Calculated properties

formula, symmetry, system, method, remark, lowest ω_opt(Γ) (< 0 if imaginary) [cm-1]
Mn₂NiPdPt₂Ru₂, C2/m, -, PET-OMat-S (machine-learned potential), -, 56.34
hexagonal La₂O₂S, -, +4.5% equibiaxial strain in (0001), MACE-MPA-0 (machine-learned potential), -, 81.94
AgNaO₆Ta₂, Amm2, -, SevenNet-0 (machine-learned potential), -, -35.83
Mg₂SnTe₃, P-3m1, -, MACE-MPA-0 (machine-learned potential), -, 48.97
Cu₂NiSn, P4/mmm, -3% strain applied along the [110] axis, CHGNet 0.3.0 (machine-learned potential), -, 60.20
NiAl3, Pmmm, +0.8% biaxial strain in the (001) plane, PBEsol, -, 138.0
GeIrZn₂, P6₃/mmc, -, MACE-MPA-0 (machine-learned potential), -, 57.93
Sc₂Zn, I4/mmm, -, MACE-MPA-0 (machine-learned potential), -, 141.1
AlPt₂Ti, P4/mmm, -, PBEsol, -, 79.16
Br₂Cl₂MgRb₂, I4/mmm, -, PET-MAD-S 1.6 (machine-learned potential), -, 50.29
As₂Cu₂LaNa, P-3m1, -, PET-OMAD-S (machine-learned potential), -, 83.25
Pd4NiAgIn6, I4/mmm, -, PBEsol, -, 32.42
WY₂, I4/mmm, P = 4 GPa, SevenNet-0 (machine-learned potential), -, 71.39
MgN₅Sn₄, Immm, -, PET-MAD-S 1.6 (machine-learned potential), -, 69.08
SSbSc₂, R-3m, -, SevenNet-l3i5 (machine-learned potential), -, 102.9
MnRuP, P-62m, -, SevenNet-l3i5 (machine-learned potential), not the ground state, 46.88
LaO₈Ta₂Y, C2, -, MACE-MPA-0 (machine-learned potential), -, 96.56
C₁₀H₆O₆, C2/c, P = 4.5 GPa, PET-OMAD-S+D3(BJ) (machine-learned potential), -, 79.25
Fe2CoPd3Ni2, R3m, -, EAM (force field), -, 38.08
BiGeRb, P6₃mc, -, SevenNet-0 (machine-learned potential), -, 20.47
AgAuCu₂, P4/mmm, -, PBEsol, -, 103.1
C₂GaNb₄P, P-6m2, -, MACE-MPA-0 (machine-learned potential), -, 90.00
SrTe₃, P-42₁m, -, SevenNet-0 (machine-learned potential), doubtful, -56.71
HfKO₆ScTi, F-43m, -, MACE-MPA-0 (machine-learned potential), -, -329.3
Bi₂BrClO₂, -, "2D sheet, under an in-plane biaxial strain of +1%", r²SCAN, -, 48.59
MnNi6Zn, P4/mmm, -, SevenNet-l3i5 (machine-learned potential), -, 127.4
C₇H₇NO₃S, P-1, P = 6 GPa, r2SCAN+D3(BJ), -, 76.81
HfN₅Ti₂W₂, R3m, -, SevenNet-l3i5 (machine-learned potential), doubtful: it relaxed to a cell whose proportions differ from the given one's by over 8%, 40.65
GeRe₃, Pm-3n, -, r²SCAN, -, -68.23
HfVMoGa4, I-4m2, -, PET-OMAD-S (machine-learned potential), -, 91.52
V6WFe, Amm2, -, PBEsol, -, 164.3
Cl₂HTl, P2₁/m, -, r2SCAN+rVV10, doubtful: it relaxed to a cell whose proportions differ from the given one's by over 8%, 22.70